Computed values

At the r2SCAN on r2SCAN+rVV10 geometries level, the reaction Si-C + H2O → Si-OH + H-C of one molecule with one Si-C bond in hydrogenated a-SiCN containing 39 atom % H (Si36N22C28H54 supercell) (scission of a representative 1.89 Å bond, with 3 N and 1 C around the attacked silicon and 2 H and 2 Si around the leaving carbon, whose other bonds lie 107°, 110° and 115° from it) (remark: not checked against measurements; the glass is a bond-switching model) shows a pre-reaction complex (PRC) formation energy from the free gas molecule and the empty glass host of -0.28 eV.